Simulation summary

rigid-ion Morse (force field) run on Zr3Sr4O10 [I4/mmm, No. 139] finished: cell volume per atom = 15.0 Å3/atom
SevenNet-l3i5 (machine-learned potential) run on Fe4NbHf3 [P4/mmm, No. 123] finished: cell volume per atom = 15.1 Å3/atom
LDA run on Sr4CaS5 [I4/mmm] (remark: doubtful) finished: electron effective mass = 0.39 m_e
HISS run on MnCoGe [P63/mmc], -0.75% uniaxial strain along [11-20] finished: calculated energy band gap = 0.00 eV
WC run on Nb5Se4 [I4/m, No. 87], (110) plane strained biaxially by +1% finished: DOS within ~0.2 eV of EF = 0.566 states/eV per atom
BEEF-vdW run on Ni2VSi3 [R3m, No. 160] (remark: doubtful: it includes the strain energy of another functional's geometry) finished: ΔHf = -0.28 eV/atom
r2SCAN run on V2NiRu7Si6 [Fmm2], -1.5% biaxial strain in the (001) plane finished: cell volume per atom = 12.3 Å3/atom
r2SCAN run on Cu3KRb2Sb2 [R-3m, No. 166] finished: electron effective mass = 0.46 m_e
r2SCAN+rVV10 run on CdLi2Te2 [P21/m, No. 11], pressurized to 1 GPa finished: electron effective mass = 0.33 m_e
PBEsol run on SnGeS3, sheet, +3% biaxial strain in its plane finished: EA = 3.99 eV
optB88-vdW run on LaMnP2 [R-3m], on the lattice of LaTiP2 finished: net magnetization = 0.65 Bohr magnetons per atom
PBEsol run on Co2Cu3 [R-3m] finished: cell volume per atom = 10.9 Å3/atom